According to r²SCAN, BaAuZnGe2 in I-4m2 has a shortest Ge–Ge distance of 2.62 Å, a NN Au–Ge separation of 2.66 Å, a NN Zn–Ge separation of 2.66 Å and a NN Ba–Ge separation of 3.46 Å.

According to r²SCAN, CuYSe2 in P2/m has a NN Cu–Se separation of 2.45 Å and a NN Y–Se separation of 2.86 Å.

According to r²SCAN, Ga2Cr5V in P-4m2 has a shortest Cr–Cr distance of 2.28 Å, a NN V–Cr separation of 2.29 Å and a NN Cr–Ga separation of 2.56 Å.

According to r²SCAN, Pd4GaAs in Pnma has a NN Pd–Ga separation of 2.47 Å and a NN Pd–As separation of 2.49 Å.

At the r²SCAN level, AlGa2La2 in P4/mbm shows a shortest Ga–Ga distance of 2.62 Å, a NN Ga–Al separation of 2.86 Å and a NN La–Ga separation of 3.14 Å.

At the r²SCAN level, BaPtIn3 in P4/nmm shows a NN Pt–In separation of 2.66 Å, a shortest In–In distance of 3.02 Å and a NN Ba–In separation of 3.63 Å.

According to r²SCAN, Zn3NiCa3 in C2/m has a NN Ni–Zn separation of 2.43 Å, a shortest Zn–Zn distance of 2.58 Å, a NN Ca–Zn separation of 2.99 Å and a NN Ca–Ni separation of 3.04 Å.

At the r²SCAN level, Na6CrH8 in Fm-3m shows a NN Cr–H separation of 1.80 Å and a NN Na–H separation of 2.34 Å.

At the r²SCAN level, Mg3CuIn in C2/m shows a NN Mg–Cu separation of 2.62 Å and a NN Cu–In separation of 2.73 Å.

At the r²SCAN level, Ga3RuY2 in R-3m shows a NN Ru–Ga separation of 2.68 Å and a NN Y–Ga separation of 3.13 Å.

According to r²SCAN, KRhCdH6 in P312 has a NN Rh–H separation of 1.65 Å, a NN Cd–H separation of 2.09 Å and a NN K–H separation of 2.57 Å.

According to r²SCAN, BaCaGe3 in Cmcm has a shortest Ge–Ge distance of 2.48 Å, a NN Ca–Ge separation of 3.08 Å and a NN Ba–Ge separation of 3.47 Å.

At the r²SCAN level, Cu2PtRh in R-3m shows a NN Rh–Cu separation of 2.60 Å and a NN Pt–Cu separation of 2.66 Å.

At the r2SCAN+rVV10 level, CuKCsSb in Cmcm shows a NN Cu–Sb separation of 2.48 Å, a NN K–Sb separation of 3.49 Å and a NN Cs–Cu separation of 3.62 Å.

At the r²SCAN level, ZnAgF3 in P4/mbm shows a NN Zn–F separation of 2.02 Å and a NN Ag–F separation of 2.49 Å.

According to r²SCAN, Au3Pd4Ge in I4/mmm has a NN Pd–Au separation of 2.70 Å and a NN Pd–Ge separation of 2.70 Å.